Computed values

When the gas-phase dissociation LaOCl⁻ → LaO + Cl⁻ is calculated with ωB97M-V//ωB97X-D3(BJ) (remark: not checked against measurements), the 0 K dissociation energy is 2.29 eV. We ran ωB97M-V//ωB97X-D3(BJ) on the gas-phase dissociation 4-ClC6H4NH2⁺ → C6H6N (SMILES Nc1cc[c]cc1) + Cl⁺ (parent molecule: 4-chloroaniline) (remark: not checked against measurements) and found that its 0 K dissociation energy is 9.66 eV. When the gas-phase dissociation Mo(PMe3)⁻ → Mo⁻ + PMe3 is calculated with ωB97M-V//ωB97X-D3(BJ) (remark: not checked against measurements), the 0 K dissociation energy is -0.04 eV. When the gas-phase dissociation B(SMe)3⁻ → B(SMe)2⁻ + SMe is calculated with ωB97M-V//ωB97X-D3(BJ) (remark: not checked against measurements; the ion is at best metastable), the 0 K dissociation energy is 2.88 eV. When the gas-phase dissociation GeCl2(OMe2)⁻ (in loosely held pieces) → GeCl(OMe2) + Cl⁻ is calculated with ωB97M-V//ωB97X-D3(BJ) (remark: not checked against measurements), the 0 K dissociation energy is 1.59 eV. We ran ωB97M-V//ωB97X-D3(BJ) on the gas-phase dissociation ZnMe2(PH3)⁺ → ZnMe(PH3) + CH3⁺ (remark: not checked against measurements) and found that its 0 K dissociation energy is 4.89 eV. We ran ωB97M-V//ωB97X-D3(BJ) on the gas-phase dissociation ZnMePh⁻ → ZnPh + CH3⁻ (remark: not checked against measurements; the ion is at best metastable) and found that its 0 K dissociation energy is 2.81 eV. When the gas-phase dissociation SiF2(NHtBu)⁻ → SiF2 + NHtBu⁻ is calculated with ωB97M-V//ωB97X-D3(BJ) (remark: not checked against measurements), the 0 K dissociation energy is 3.28 eV. When the gas-phase dissociation GeMeCl3⁺ → GeCl3 + CH3⁺ is calculated with ωB97M-V//ωB97X-D3(BJ) (remark: not checked against measurements), the 0 K dissociation energy is 2.36 eV. When the gas-phase dissociation BiPh2⁺ → BiPh⁺ + Ph is calculated with ωB97M-V//ωB97X-D3(BJ) (remark: not checked against measurements), the 0 K dissociation energy is 2.78 eV. When the gas-phase dissociation BH2(NEt2)⁺ → BH2⁺ + NEt2 is calculated with ωB97M-V//ωB97X-D3(BJ) (remark: not checked against measurements), the 0 K dissociation energy is 4.90 eV. We ran ωB97M-V//ωB97X-D3(BJ) on the gas-phase dissociation CrBr4⁻ → CrBr3 + Br⁻ (remark: not checked against measurements; unsure, as CCSD(T) disagrees) and found that its 0 K dissociation energy is 2.75 eV. We ran ωB97M-V//ωB97X-D3(BJ) on the gas-phase fragmentation of ZrCl3Br⁺ to Cl⁺ and neutral ZrCl2Br (remark: not checked against measurements) and found that its 0 K dissociation energy is 7.06 eV. We ran ωB97M-V//ωB97X-D3(BJ) on the gas-phase fragmentation of CH2FCF3⁺ to F⁺ and neutral CF3CH2 (parent molecule: 1,1,1,2-tetrafluoroethane) (remark: not checked against measurements) and found that its 0 K dissociation energy is 10.23 eV. We ran ωB97M-V//ωB97X-D3(BJ) on the gas-phase dissociation Zn(allyl)Me⁻ → ZnMe⁻ + allyl (remark: not checked against measurements; the ion is at best metastable) and found that its 0 K dissociation energy is 1.35 eV. When the gas-phase dissociation WOCl4(SMe2)⁺ (in loosely held pieces) → WOCl3(SMe2)⁺ + Cl is calculated with ωB97M-V//ωB97X-D3(BJ) (remark: not checked against measurements; DFT may falsely share the charge between the ion's pieces), the 0 K dissociation energy is 1.23 eV. We ran ωB97M-V//ωB97X-D3(BJ) on the gas-phase dissociation Zn(NMe2)2⁺ → Zn(NMe2) + NMe2⁺ (remark: not checked against measurements; a ground state's spin is unsure; the ion is taken intact, though it has a lower isomer) and found that its 0 K dissociation energy is 4.38 eV. We ran ωB97M-V//ωB97X-D3(BJ) on the gas-phase dissociation Mg(CF3)Cl⁻ → MgCl⁻ + CF3 (remark: not checked against measurements) and found that its 0 K dissociation energy is 2.40 eV. When the gas-phase dissociation ZnCl(NMe2)⁺ → ZnCl⁺ + NMe2 is calculated with ωB97M-V//ωB97X-D3(BJ) (remark: not checked against measurements), the 0 K dissociation energy is 3.80 eV. We ran ωB97M-V//ωB97X-D3(BJ) on the gas-phase dissociation Ag(Me-amd)⁺ → Ag + Me-amd⁺ (rearranged) (Me-amd: N,N'-dimethylacetamidinato) (remark: not checked against measurements) and found that its 0 K dissociation energy is 3.61 eV. We ran ωB97M-V//ωB97X-D3(BJ) on the reaction NbF4Cl⁺(g) → NbF4⁺(g) + Cl(g) (remark: not checked against measurements) and found that its 0 K dissociation energy is 0.56 eV. When the gas-phase dissociation GaMe(OH2)⁺ → GaMe + H2O⁺ is calculated with ωB97M-V//ωB97X-D3(BJ) (remark: not checked against measurements), the 0 K dissociation energy is 5.70 eV. When the gas-phase dissociation SeO(OH)2⁻ (in loosely held pieces) → Se(OH)2 + O⁻ is calculated with ωB97M-V//ωB97X-D3(BJ) (remark: not checked against measurements), the 0 K dissociation energy is 4.36 eV. When the gas-phase dissociation CFCl3⁺ (in loosely held pieces) → CFCl2⁺ + Cl is calculated with ωB97M-V//ωB97X-D3(BJ) (remark: not checked against measurements), the 0 K dissociation energy is 0.18 eV. We ran ωB97M-V//ωB97X-D3(BJ) on the gas-phase dissociation Zn(O2CH)⁺ → Zn⁺ + O2CH (remark: not checked against measurements) and found that its 0 K dissociation energy is 3.34 eV. We ran ωB97M-V//ωB97X-D3(BJ) on the reaction TiH2F⁺(g, rearranged) → TiH2(g) + F⁺(g) (remark: not checked against measurements) and found that its 0 K dissociation energy is 16.18 eV. When the gas-phase dissociation BH2Et⁺ → BH2⁺ + C2H5 is calculated with ωB97M-V//ωB97X-D3(BJ) (remark: not checked against measurements), the 0 K dissociation energy is 2.44 eV. We ran ωB97M-V//ωB97X-D3(BJ) on the gas-phase dissociation H3PO3⁺ → PO(OH)2⁺ + H (parent molecule: phosphonic acid) (remark: not checked against measurements) and found that its 0 K dissociation energy is 1.32 eV. We ran ωB97M-V//ωB97X-D3(BJ) on F atom loss from gas-phase SnF(NH2)⁻ to give Sn(NH2)⁻ (remark: not checked against measurements) and found that its 0 K dissociation energy is 5.26 eV. We ran ωB97M-V//ωB97X-D3(BJ) on MoI⁺ → I⁺ + Mo (gas phase) (remark: not checked against measurements; includes a large, rough spin-orbit shift) and found that its 0 K dissociation energy is 5.05 eV. We ran ωB97M-V//ωB97X-D3(BJ) on the gas-phase fragmentation [Ge(NH2)2]⁺ → [Ge(NH2)]⁺ + NH2 (remark: not checked against measurements) and found that its 0 K dissociation energy is 1.67 eV. We ran ωB97M-V//ωB97X-D3(BJ) on the gas-phase fragmentation of HfOCl⁺ to O⁺ and neutral HfCl (remark: not checked against measurements) and found that its 0 K dissociation energy is 13.45 eV.